r2SCAN+rVV10//rev-vdW-DF2 gives CN adlayer on Si-terminated MnP-type RhSi(011) (b < a < c) (1.58 nm² surface supercell) (remark: not checked against measurements; the surface itself rearranges; lies above a mixture of thinner and denser layers in rev-vdW-DF2) a mean formation energy per adsorbate (8.8 per nm², against CH4(g), NH3(g) and H2(g)) of 3.08 eV.
r2SCAN+rVV10//rev-vdW-DF2 predicts that F adatoms on the Si-terminated (011) surface of IrSi (axes b < a < c) (1.57 nm² surface supercell) (remark: not checked against measurements) has a mean formation energy per adsorbate (0.6 per nm², against F2(g)) of -4.63 eV, a mean formation energy per adsorbate (2.5 per nm², against F2(g)) of -4.61 eV and a mean formation energy per adsorbate (5.1 per nm², against F2(g)) of -4.53 eV.
r2SCAN+rVV10//rev-vdW-DF2 predicts that the (112) facet of tetragonal MoSi2, Si-terminated, with adsorbed CH3O (1.24 nm² surface supercell) (remark: not checked against measurements) has a mean formation energy per adsorbate (0.8 per nm², against CH4(g), H2O(g) and H2(g)) of -0.34 eV, a mean formation energy per adsorbate (2.4 per nm², against CH4(g), H2O(g) and H2(g)) of -0.28 eV and a mean formation energy per adsorbate (4.8 per nm², against CH4(g), H2O(g) and H2(g)) of -0.23 eV.
optB88-vdW//rev-vdW-DF2 gives an acetylacetonate (acac) adlayer on Ru(0001) (1.59 nm² cell, acac: acetylacetonate) (remark: not checked against measurements) a mean formation energy per adsorbate (0.6 per nm², against CH4(g), H2O(g) and H2(g)) of 3.51 eV, a mean formation energy per adsorbate (1.3 per nm², against CH4(g), H2O(g) and H2(g)) of 3.52 eV, a mean formation energy per adsorbate (1.9 per nm², against CH4(g), H2O(g) and H2(g)) of 3.54 eV, a mean formation energy per adsorbate (2.5 per nm², against CH4(g), H2O(g) and H2(g)) of 3.72 eV, a mean formation energy per adsorbate (3.1 per nm², against CH4(g), H2O(g) and H2(g)) of 3.80 eV and a mean formation energy per adsorbate (3.8 per nm², against CH4(g), H2O(g) and H2(g)) of 4.12 eV.
rev-vdW-DF2 predicts that an adlayer of atomic Si on Al-terminated θ-CuAl2(001) (1.46 nm² cell) (remark: not checked against measurements; at best metastable in rev-vdW-DF2) has a mean formation energy per adsorbate (16.4 per nm², against SiH4(g) and H2(g)) of 0.04 eV and a mean formation energy per adsorbate (17.8 per nm², against SiH4(g) and H2(g)) of 0.10 eV.
rev-vdW-DF2 predicts that atomic boron overlayer on the molybdenum (111) surface (1.2 nm² surface supercell) has a mean formation energy per adsorbate (0.8 per nm², against BH3(g) and H2(g)) of -1.20 eV, a mean formation energy per adsorbate (2.5 per nm², against BH3(g) and H2(g)) of -1.91 eV, a mean formation energy per adsorbate (8.3 per nm², against BH3(g) and H2(g)) of -1.80 eV, a mean formation energy per adsorbate (11.6 per nm², against BH3(g) and H2(g)) of -1.78 eV, a mean formation energy per adsorbate (17.5 per nm², against BH3(g) and H2(g)) of -1.68 eV and a mean formation energy per adsorbate (23.3 per nm², against BH3(g) and H2(g)) of -1.61 eV.
rev-vdW-DF2 gives CH3O-covered Si/Ti-terminated C54-TiSi2(131) (a < b < c setting) (1.11 nm² surface supercell) (remark: not checked against measurements; the surface itself rearranges) a mean formation energy per adsorbate (8.1 per nm², against CH4(g), H2O(g) and H2(g)) of -0.07 eV.
rev-vdW-DF2 predicts that an adlayer of RuCp on Ru/Si-terminated CsCl-type RuSi(110) (0.97 nm² surface supercell) (remark: not checked against measurements; at best metastable in rev-vdW-DF2; a forced packing, past saturation) has a mean formation energy per adsorbate (5.1 per nm², against Ru(s), CH4(g) and H2(g)) of 6.60 eV.
rev-vdW-DF2 predicts that CN on RhAl(110) with mixed Al/Rh termination (1.01 nm² surface supercell) (remark: not checked against measurements) has a mean formation energy per adsorbate (1.0 per nm², against CH4(g), NH3(g) and H2(g)) of 2.22 eV, a mean formation energy per adsorbate (3.0 per nm², against CH4(g), NH3(g) and H2(g)) of 2.19 eV, a mean formation energy per adsorbate (4.0 per nm², against CH4(g), NH3(g) and H2(g)) of 2.20 eV, a mean formation energy per adsorbate (5.9 per nm², against CH4(g), NH3(g) and H2(g)) of 2.35 eV, a mean formation energy per adsorbate (7.9 per nm², against CH4(g), NH3(g) and H2(g)) of 2.55 eV and a mean formation energy per adsorbate (15.8 per nm², against CH4(g), NH3(g) and H2(g)) of 4.09 eV.
optB88-vdW//rev-vdW-DF2 predicts that nickel adlayer on NiSi(111) with mixed Ni/Si termination (1.16 nm² surface supercell) (remark: not checked against measurements) has a mean formation energy per adsorbate (0.9 per nm², against Ni(s)) of -0.49 eV, a mean formation energy per adsorbate (2.6 per nm², against Ni(s)) of -0.51 eV, a mean formation energy per adsorbate (5.2 per nm², against Ni(s)) of -0.31 eV and a mean formation energy per adsorbate (7.8 per nm², against Ni(s)) of -0.20 eV.
rev-vdW-DF2 predicts that an adlayer of TaCp on N-terminated ε-TaN(10-11) (1.96 nm² surface supercell) (remark: not checked against measurements) has a mean formation energy per adsorbate (3.6 per nm², against Ta(s), CH4(g) and H2(g)) of 4.03 eV and a mean formation energy per adsorbate (4.1 per nm², against Ta(s), CH4(g) and H2(g)) of 4.19 eV.
RPBE//rev-vdW-DF2 predicts that SiH overlayer on Rh(211) (1.07 nm² surface supercell) (remark: at best metastable in rev-vdW-DF2) has a mean formation energy per adsorbate (16.9 per nm², against SiH4(g) and H2(g)) of -0.74 eV.
optB88-vdW//rev-vdW-DF2 predicts that the SiH adlayer on the Si-terminated ZrSi2(021) surface (c < a < b) (0.92 nm² surface supercell) (remark: not checked against measurements; the surface itself rearranges) has a mean formation energy per adsorbate (13.1 per nm², against SiH4(g) and H2(g)) of -0.15 eV and a mean formation energy per adsorbate (14.2 per nm², against SiH4(g) and H2(g)) of -0.02 eV.
RPBE//rev-vdW-DF2 gives an adlayer of SiF on Co/Si-terminated CoSi2(110) (1.21 nm² cell) (remark: not checked against measurements; at best metastable in rev-vdW-DF2) a mean formation energy per adsorbate (12.4 per nm², against HF(g), SiH4(g) and H2(g)) of -0.94 eV.
r2SCAN+rVV10//rev-vdW-DF2 predicts that a layer of adsorbed CH2CHCH2 on silicon-terminated NiSi2 (111) (1.15 nm² surface supercell) (remark: not checked against measurements) has a mean formation energy per adsorbate (0.9 per nm², against CH4(g) and H2(g)) of 2.49 eV, a mean formation energy per adsorbate (1.7 per nm², against CH4(g) and H2(g)) of 2.55 eV and a mean formation energy per adsorbate (7.8 per nm², against CH4(g) and H2(g)) of 3.13 eV.
optB88-vdW//rev-vdW-DF2 gives OH overlayer on Ir(111) (1.03 nm² surface supercell) (remark: a forced packing, past saturation) a mean formation energy per adsorbate (16.5 per nm², against H2O(g) and H2(g)) of 0.15 eV.